Calculated properties

With r2SCAN+rVV10, we obtain for a shorted capacitor of polar (Pca21) Hf0.5Zr0.5O2 (001) between Mo(110) electrodes (8 cation planes thick, ordered alloy, bcc Mo strained to fit the film, single domain, polarization counted from cubic fluorite, with Sn in place of all the outermost cations at its top interface, polarized away from the top interface, planes counted from the interface that the polarization points away from) (remark: not checked against measurements; an interface reacted) a DOS at the Fermi level in cation layer 7 of 0.0075 per eV per cation and a DOS at the Fermi level in cation layer 8 of 0.16 per eV per cation.
Calculations on a VN(001)/P4mm-PbZr$_{0.5}$Ti$_{0.5}$O$_{3}$(001)/VN(001) capacitor under short-circuit boundary conditions (17 cation planes thick, ending in (Zr,Ti)O2, ordered alloy, rock-salt VN strained to fit the film, abrupt single-domain model, planes counted from the interface that the polarization points away from) with r2SCAN+rVV10 (remark: not checked against measurements) yield a DOS at the Fermi level in cation layer 7 of 0.00014 per eV per cation, a DOS at the Fermi level in cation layer 8 of 0.00012 per eV per cation, a DOS at the Fermi level in cation layer 9 of 0.0037 per eV per cation, a DOS at the Fermi level in cation layer 10 of 0.0014 per eV per cation, a DOS at the Fermi level in cation layer 11 of 0.046 per eV per cation and a DOS at the Fermi level in cation layer 12 of 0.0059 per eV per cation.